DFT results

Task: estimate the hybrid DFT (HSE06) result for the Y_Hf-Ti_Hf associate in hafnon (HfSiO4) (charge 0, spin 1/2, about C1 symmetry, nucleus: O with 1 Si at 1.67 Å, 1 Ti at 2.04 Å and 1 Hf at 2.69 Å, 2.21 Å from the atom with the most spin).
Answer: integrated p spin density inside the atomic PAW sphere 0.364 electrons

Task: estimate the hybrid DFT (HSE06) result for C on O's site next to interstitial Cu in α-Al2O3 (R-3c) (charge +1, spin 1, about C1 symmetry, nucleus: O with 4 Al at 1.92 to 2.07 Å and 1 Cu at 2.10 Å, 2.8 Å from the atom with the most spin).
Answer: integrated p spin density inside the atomic PAW sphere 0.046 electrons

Task: estimate the hybrid DFT (HSE06) result for an Ir_Zr center in m-ZrO2 (charge +1, spin 1, about C1 symmetry, nucleus: O with 1 Ir at 1.98 Å and 3 Zr at 2.22 to 2.39 Å, 1.98 Å from the atom with the most spin) (remark: the ground state is unsure).
Answer: integrated p spin density inside the atomic PAW sphere 0.102 electrons

Q: What does hybrid DFT (HSE06) give for the Ti_Mg-B_Mg associate in rock-salt MgO (charge 0, spin 3/2, about C1 symmetry, nucleus: O with 5 Mg at 1.96 to 2.05 Å, 4.81 Å from the atom with the most spin) (remark: a state with opposed spins is lower; the ground state is unsure)?
A: The integrated p spin density inside the atomic PAW sphere is 0.022 electrons.

Task: estimate the hybrid DFT (HSE06) result for the H_i-N_O associate in cubic Y2O3 (charge +1, spin 1/2, about C1 symmetry, nucleus: O with 4 Y at 2.19 to 2.31 Å, 4.55 Å from the atom with the most spin) (remark: this charge is never the stable one).
Answer: integrated p spin density inside the atomic PAW sphere 0.022 electrons

Q: What does hybrid DFT (HSE06) give for the Sc_Hf-F_O associate in monoclinic HfO2 (P21/c) (charge +1, spin 1/2, on the O site with 3 Hf at a mean 2.08 Å, about C1 symmetry, nucleus: O with 3 Hf at 2.04 to 2.19 Å, 2.69 Å from the atom with the most spin)?
A: The integrated p spin density inside the atomic PAW sphere is 0.058 electrons.

Q: What does hybrid DFT (HSE06) give for the Li_Ga-As_N associate in wurtzite GaN (P63mc) (charge -1, spin 1/2, about C3v symmetry, nucleus: N with 3 Ga at 1.89 to 1.90 Å and 1 Li at 1.96 Å, 3.05 Å from the atom with the most spin, mean of 3 alike)?
A: The integrated p spin density inside the atomic PAW sphere is 0.061 electrons.

Task: estimate the hybrid DFT (HSE06) result for the N_O-Al_Si associate in sinoite (Si2N2O) (charge 0, spin 1, about C1 symmetry, nucleus: N with 3 Si at 1.69 to 1.74 Å, 2.74 Å from the atom with the most spin).
Answer: integrated p spin density inside the atomic PAW sphere 0.035 electrons

Q: What does hybrid DFT (HSE06) give for an Y_Ge center in α-quartz GeO2 (charge +2, spin 3/2, about C1 symmetry, nucleus: O with 2 Ge at 1.75 to 1.76 Å, 5.41 Å from the atom with the most spin) (remark: a lower, rearranged state exists; a state with opposed spins is lower; the ground state is unsure)?
A: The integrated p spin density inside the atomic PAW sphere is 0.020 electrons.

Q: What does hybrid DFT (HSE06) give for the Mg_Si-C_N associate in beta-Si3N4 (charge 0, spin 1/2, on the N site with 3 Si at a mean 1.73 Å, about C1 symmetry, nucleus: N with 3 Si at 1.73 to 1.74 Å, 2.75 Å from the atom with the most spin)?
A: The integrated p spin density inside the atomic PAW sphere is 0.036 electrons.

Task: estimate the hybrid DFT (HSE06) result for Pd on Ga's site in beta-Ga2O3 (C2/m) (charge -1, spin 1, on the Ga site with 6 O at a mean 2.00 Å, about Cs symmetry, nucleus: O with 3 Ga at 1.84 to 2.03 Å and 1 Pd at 2.17 Å, 2.17 Å from the atom with the most spin, mean of 3 alike).
Answer: integrated p spin density inside the atomic PAW sphere 0.069 electrons

Q: What does hybrid DFT (HSE06) give for the V_B-C_B associate in zinc-blende BN (charge -1, spin 1/2, about Cs symmetry, nucleus: N with 4 B at 1.56 to 1.59 Å, 2.44 Å from the atom with the most spin, mean of 2 alike)?
A: The integrated p spin density inside the atomic PAW sphere is 0.031 electrons.

Q: What does hybrid DFT (HSE06) give for the Zr_Si-Ge_Si associate in α-quartz SiO2 (charge -1, spin 1/2, about C1 symmetry, nucleus: O with 1 Ge at 1.80 Å and 1 Zr at 1.92 Å, 1.8 Å from the atom with the most spin) (remark: a lower, rearranged state exists)?
A: The integrated p spin density inside the atomic PAW sphere is 0.017 electrons.

Task: estimate the hybrid DFT (HSE06) result for an As_O center in cubic In2O3 (charge +2, spin 1/2, about C1 symmetry, nucleus: O with 4 In at 2.12 to 2.25 Å, 2.95 Å from the atom with the most spin) (remark: this charge is never the stable one).
Answer: integrated p spin density inside the atomic PAW sphere 0.045 electrons

Q: What does hybrid DFT (HSE06) give for a Mn_Ti center in rutile TiO2 (P42/mnm) (charge -1, spin 2, about D2h symmetry, nucleus: O with 2 Ti at 1.86 to 1.87 Å and 1 Mn at 2.09 Å, 2.09 Å from the atom with the most spin, mean of 2 alike)?
A: The integrated p spin density inside the atomic PAW sphere is 0.013 electrons.

Task: estimate the hybrid DFT (HSE06) result for Ge on Al's site next to Zn on Al's site in wurtzite AlN (P63mc) (charge -1, spin 1/2, about C1 symmetry, nucleus: N with 3 Al at 1.87 to 1.89 Å and 1 Ge at 1.99 Å, 1.99 Å from the atom with the most spin) (remark: this charge is never the stable one).
Answer: integrated p spin density inside the atomic PAW sphere 0.086 electrons